DFT results

formula	space group	functional	remark	formation energy [eV per atom]
KYSTe	R3m	GGA-PBEsol	-	-1.6
BeZnS₂	I4̄2d	PET-MAD-S 1.6 (machine-learned potential)	-	-1.1
Sn₂CuIn	P4/mmm	DFT-LDA	-	0.2
TiMoSi₂	Pmn2₁	rSCAN	-	-0.5
Ti₃CN₂	I4/mmm	PET-OMAD-S (machine-learned potential)	-	-1.7
L12 AuPd₃	-	PET-OMat-S (machine-learned potential)	-	-0.1
ordered TlCd₀.₅Zn₀.₅F₃	P4/mmm	SevenNet-0 (machine-learned potential)	-	-2.0
CuAgCdGeS₃Se	P1	SCAN	doubtful: it includes the strain energy of another functional's geometry	-0.4